Computed values

CoNiInSb in Pmn21 / PBEsol+DMFT / largest long-lived d-shell local moment in the paramagnetic state 0.210 μ_B / maximum equal-time d-shell moment 1.369 μ_B / quasiparticle mass renormalization 1.391
orthorhombic WRu2Al6 intermetallic in Fmmm / PBEsol+DMFT / largest long-lived d-shell local moment in the paramagnetic state 0.014 μ_B / maximum equal-time d-shell moment 1.386 μ_B / quasiparticle mass renormalization 1.037
tetragonal CrPd5Cu2 intermetallic in I4/mmm / PBEsol+DMFT (remark: not the ground state) / largest long-lived d-shell local moment in the paramagnetic state 4.273 μ_B / maximum equal-time d-shell moment 4.371 μ_B
orthorhombic Ni3GeS4 in Pmm2 / PBEsol+DMFT / largest long-lived d-shell local moment in the paramagnetic state 0.265 μ_B / maximum equal-time d-shell moment 1.088 μ_B / quasiparticle mass renormalization 1.724
tetragonal Nb2MoCo intermetallic in P4/mmm / PBEsol+DMFT / largest long-lived d-shell local moment in the paramagnetic state 0.651 μ_B / maximum equal-time d-shell moment 1.736 μ_B / quasiparticle mass renormalization 1.674
rhombohedral FeNi2Au intermetallic in R-3m, biaxially strained by -1.5% in the (0001) plane / PBEsol+DMFT / largest long-lived d-shell local moment in the paramagnetic state 2.476 μ_B / maximum equal-time d-shell moment 2.725 μ_B
orthorhombic MnFeCo2Ni intermetallic in Fmm2 / PBEsol+DMFT / largest long-lived d-shell local moment in the paramagnetic state 1.730 μ_B / maximum equal-time d-shell moment 2.569 μ_B
tetragonal manganese copper arsenide (MnCu5As) in P4/mmm / PBEsol+DMFT / largest long-lived d-shell local moment in the paramagnetic state 3.633 μ_B / maximum equal-time d-shell moment 3.739 μ_B
hexagonal chromium disilicide, biaxially strained by -1.5% in the (0001) plane / PBEsol+DMFT / largest long-lived d-shell local moment in the paramagnetic state 0.065 μ_B / maximum equal-time d-shell moment 1.790 μ_B
tetragonal Zr3Fe2Cu intermetallic in P4/mmm / PBEsol+DMFT / largest long-lived d-shell local moment in the paramagnetic state 0.349 μ_B / maximum equal-time d-shell moment 1.718 μ_B / quasiparticle mass renormalization 1.283
rutile vanadium dioxide, under +2.25% shear between [110] and [001] / PBEsol+DMFT / largest long-lived d-shell local moment in the paramagnetic state 0.726 μ_B / maximum equal-time d-shell moment 1.603 μ_B / quasiparticle mass renormalization 2.049
rhombohedral Ca4Co3Ir3Pb2 intermetallic in R-3m, biaxially strained by +3% in the (0001) plane / PBEsol+DMFT / largest long-lived d-shell local moment in the paramagnetic state 1.267 μ_B / maximum equal-time d-shell moment 1.710 μ_B / quasiparticle mass renormalization 4.343
monoclinic Zr2Ta2NbCo intermetallic in C2/m, ε_[001] = -1%, uniaxial / PBEsol+DMFT / largest long-lived d-shell local moment in the paramagnetic state 0.161 μ_B / maximum equal-time d-shell moment 1.750 μ_B / quasiparticle mass renormalization 1.110
tetragonal ruthenium iridium cobalt silicide (Ru4IrCoSi2) in P-4m2 / PBEsol+DMFT / largest long-lived d-shell local moment in the paramagnetic state 0.588 μ_B / maximum equal-time d-shell moment 1.559 μ_B / quasiparticle mass renormalization 1.461
orthorhombic Hf2FeIr3 intermetallic in Cmmm / PBEsol+DMFT / largest long-lived d-shell local moment in the paramagnetic state 1.866 μ_B / maximum equal-time d-shell moment 2.342 μ_B
tetragonal ordered MgHf0.5Zr0.5RhGa in P-4m2, P-4m2 chemical order, 100% hetero-pairs / PBEsol+DMFT / largest long-lived d-shell local moment in the paramagnetic state 0.076 μ_B / maximum equal-time d-shell moment 1.178 μ_B / quasiparticle mass renormalization 1.051